[GGA-PBEsol] Al2PSb (space group R3m), -1% biaxial strain in the (0001) plane: strain energy = 2.169 meV per atom, average in-plane normal stress (+ tensile, − compressive) = -1.415 GPa